formula, symmetry, method, result
Th(NO3)2(OH)2·2H2O, "C2/c, No. 15", r²SCAN+rVV10, computed smallest direct gap including spin–orbit coupling (SOC) 4.16 eV
Ti3Cu4In, "P4/mmm, No. 123", r2SCAN, unscreened free-electron (Drude) plasma energy 3.53 eV; minimum Drude plasma frequency over polarization directions 2.82 eV; position of the lowest plasmon resonance 13.95 eV; −ε1/ε2 at 633 nm 0.06; fraction of incident sunlight absorbed by an opaque specimen 46 %; T_vis of a 10 nm film 33 %